Computed values

a-InGaO (In:Ga = 1:5), Ga atom (bonded to 5 O; 3.44 Å from the defect) at interstitial H (charge -1; as H on metal; nearest metals Ga at 1.6 Å, In at 2.0 Å, In at 3.3 Å, Ga at 3.4 Å and Ga at 3.5 Å) / HSE06 on r2SCAN geometries (remark: such values missed their lab check; a learned potential made the glass; usually not the lowest form at this charge) / quadrupole interaction constant C_Q of the ⁷¹Ga nucleus 15.0 MHz